{"formula": "WGeSi", "sg": "I4mm", "case": "(100) surface, 8.2 Å film", "xc": "LDA", "vacuum work function [eV]": 5.08}
{"formula": "Hf₂N₇Ti₅", "sg": "P1̄, #2", "case": "Sn incorporated on the Ti sublattice (Sn_Ti) (site 3 of 3), substitution level 1/10", "xc": "PBEsol", "energy of substitution [eV]": 6.56}
{"formula": "AlAsCuI", "sg": "R3m, #160", "case": "nanosheet, 2L", "xc": "PBE+D4", "remark": "doubtful", "vacuum work function [eV]": 4.24}
{"formula": "CdO₆Sn₂Zn", "sg": "R3, #146", "case": "neutral Sn on the Cd site (Sn_Cd), 40-atom supercell", "xc": "PBEsol", "average nearest-neighbor outward relaxation at the defect site [Å]": 0.002, "maximum change in position of a host atom [Å]": 0.077}
{"formula": "Co₈Nb₂NiTa", "sg": "Pmm2, #25", "case": "Mn incorporated on the Co sublattice (Mn_Co) (site 4 of 8), 12.5% Mn doping", "xc": "r2SCAN", "remark": "doubtful", "net μ_spin per cell [μB]": 6.57}
{"formula": "SrCdSbF", "sg": "P4/nmm", "case": "(100) surface, 4.4 Å film", "xc": "HSE06@PBE", "electron affinity χ [eV]": 3.00}
{"formula": "zircon (O₄SiZr)", "case": "(110) facet, 7.1 Å thick", "xc": "PBE", "calculated energy gap [eV]": 4.11, "experiment": "bulk O4SiZr (body-centred tetragonal, I41/amd): band gap 6.5 eV (approximate)"}
{"formula": "ClFe₂P", "sg": "P4mm, #99", "case": "nanosheet, 1 layer thick", "xc": "LDA", "remark": "doubtful", "vacuum work function [eV]": 5.69}